When an O atom (neighbours Ga at 1.87 Å (which has 4 O), Ga at 1.93 Å (4 O), Ga at 1.94 Å (5 O); 2.69 Å from the defect) at an O vacancy (charge +2; the missing O was bonded to 1 In, 2 Ga and 1 Zn; nearest metals Zn at 2.2 Å, Ga at 2.3 Å, Ga at 2.3 Å, In at 2.5 Å and Ga at 3.3 Å) in amorphous In-Ga-Zn oxide (In:Ga:Zn = 2:3:1) is calculated with LAK ΔSCF on r²SCAN geometries (remark: not checked against measurements; a learned potential made the glass; includes a lasting rearrangement of the glass; without the cell's charged background, about 0.2 eV higher per unit of positive charge), the core-level O 1s binding-energy shift (relative to its element's mean in the defect-free film) is 0.90 eV. When an O atom (in C8H19HfN2O2; bonded to C and Hf; one of 2 alike) of the adsorbed product of the step O-Hf(NEtMe)3* + AcOH → O-Hf(NEtMe)2(OAc)* + HNEtMe (earlier: Hf(NEtMe)4 binds at O-H and loses NEtMe as HNEtMe) on α-cristobalite SiO2(101) slab with single (Q3) silanols at a coverage of 4.9 nm⁻² (coverage = 0.61/nm2) is calculated with PBEsol ΔSCF on r²SCAN+rVV10 geometries (remark: not checked against measurements; the product may have lower forms), the core-level O 1s binding-energy shift (relative to O bonded to C in gaseous AcOH) is -0.60 eV. When an O atom (bonded to C, and to La of the surface; accepting an H bond from O) of intact adsorbed acetylacetone (enol) on pristine hexagonal La2O3(0001) (coverage = 0.83/nm2) is calculated with r²SCAN ΔSCF on r²SCAN+rVV10 geometries (remark: not checked against measurements; at best metastable, as a reacted form is lower; a little less sure, as it converged slowly), the core-level O 1s binding-energy shift (relative to O bonded to C in gaseous Hacac) is -1.82 eV and the final-state (screening) part of the O 1s shift (relative to O bonded to C in gaseous Hacac) is -1.28 eV. We ran r²SCAN ΔSCF on the O atom (of those within 4 Å) whose 1s level changes most at interstitial H (charge -1) in amorphous In-Ga oxide (In:Ga = 1:1) (remark: not checked against measurements; a learned potential made the glass; without the cell's charged background, about 0.2 eV higher per unit of positive charge; some sites include a lasting rearrangement of the glass; most sites probably have a lower form) and found that its core-level O 1s binding-energy shift (relative to its element's mean in the defect-free film, mean over 32 sites) is -0.18 eV, its core-level O 1s binding-energy shift (relative to its element's mean in the defect-free film, lowest of 32 sites) is -0.78 eV, its core-level O 1s binding-energy shift (relative to its element's mean in the defect-free film, highest of 32 sites) is 0.58 eV, its core-level O 1s binding-energy shift (relative to its element's mean in the defect-free film, mean over the 3 sites where it's bonded to 3 Ga) is 0.23 eV, its core-level O 1s binding-energy shift (relative to its element's mean in the defect-free film, mean over the 7 sites where it's bonded to 2 In and 1 Ga) is -0.37 eV and its core-level O 1s binding-energy shift (relative to its element's mean in the defect-free film, mean over the 4 sites where it's bonded to 2 In and 2 Ga) is 0.08 eV.